DFT results

[HSEsol] Ti₃Fe₂Pd in P4/mmm: calculated band gap Eg = 0.0 eV
[r2SCAN-L] CrAu5 in Cmmm, -0.75% biaxial strain in the (001) plane: magnetic moment per atom = 0.0 μB/atom
[HSE06 hybrid DFT] CsRhTe2 in R-3m: density ρ = 6.651 g cm⁻³, avg. NN distance rNN = 2.959 angstrom, length of lattice vector a = 4.138 angstrom, c = 24.80 angstrom, average distance from the Cs site to its 6 nearest neighbors = 3.741 angstrom
[r2SCAN+rVV10] Ba3Bi2Se6 in R-3m, on the lattice of Sr3Bi2Se6 (remark: without LO-TO splitting): highest optical phonon frequency at Γ = 198 cm^-1